glassy InGaZnO₄, mean spectrum of 8 random O atoms, defect-free, melt-quenched sample 6, broadened by 1 eV, energy scale aligned to the experimental peak of ZnO | r²SCAN with half a core hole (remark: not checked against measurements; a learned potential made the glass) | O K-edge absorption cross section at the 1st of 2 peaks: 1.04 Mb | X-ray absorption cross-section σ at the 2nd of 2 O K-edge peaks: 1.04 Mb
amorphous SiO₂ with a free OH density of 1.4 nm⁻², etch step (*O)3Si(OH) + HCl(g) → (*O)3SiCl + H2O(g) (HCl replacing OH), Si site, reactant r(Si-O) = 1.62, 1.64, 1.64, 1.66 Å, rupture of the 1.62 Å bond, A_cell = 1.45 nm² | HSE06-D3(BJ)//r²SCAN+rVV10 with a CCSD(T) cluster correction (remark: r2SCAN+rVV10 missed its lab check on barriers; one patch of a glass that a learned potential made; one site of one small amorphous model; other bonds change too; the surface is metastable, as it has a lower form) | ΔE‡ relative to the adsorbed reactants: 1.40 eV | transition-state energy minus the sum of the isolated reactant energies: 1.02 eV | ΔE‡_rev (adsorbed products → TS): 1.19 eV